Simulation summary

1. La2YSe3 (Immm): r²SCAN+rVV10 (remark: doubtful: it includes the strain energy of another functional's geometry) E_form -2.19 eV per atom
2. orthorhombic Ag2CuSn (Pmm2): PBEsol E_form 0.02 eV per atom
3. AgCu (P4/nmm): PET-OMat-S (machine-learned potential) E_form 0.06 eV per atom
4. monoclinic Bi3SbTe6 (Cm): r²SCAN+rVV10 (remark: doubtful: it includes the strain energy of another functional's geometry) E_form -0.23 eV per atom
5. monoclinic Al4In2P3As3 (Cm): SCAN (remark: doubtful: it includes the strain energy of another functional's geometry) E_form -0.55 eV per atom
6. monoclinic Si2GeN4 (P21/m): PET-OMat-S+D3(BJ) (machine-learned potential) E_form -0.91 eV per atom
7. cubic Li8Na4Hg3Pb (Pm-3m): AM05 (remark: doubtful: it includes the strain energy of another functional's geometry) E_form -0.19 eV per atom
8. rhombohedral PbCdSe2 (R-3m): PBEsol E_form -0.50 eV per atom
9. Li2TiSiO5 (P4/nmm): MACE-MPA-0 (machine-learned potential) E_form -2.86 eV per atom
10. monoclinic FeCo3 (P2/m): PBEsol E_form 0.03 eV per atom
11. orthorhombic ordered Hf0.5Ti1.5N (Amm2): PBEsol E_form -1.44 eV per atom
12. trigonal MnFeTe2 (P-3m1): RPBE (remark: doubtful: it includes the strain energy of another functional's geometry) E_form -0.03 eV per atom
13. VCrBr6, freestanding sheet: WC (remark: doubtful: it includes the strain energy of another functional's geometry) E_form -0.99 eV per atom
14. monoclinic Co2PtNiSi4 (Pm): r2SCAN E_form -0.53 eV per atom
15. monoclinic Mg3Al2Cd2 (Cm): PET-OMat-S (machine-learned potential) E_form 0.01 eV per atom
16. orthorhombic ordered In0.6Al0.4P (Imm2): revPBE (remark: doubtful: it includes the strain energy of another functional's geometry) E_form -0.40 eV per atom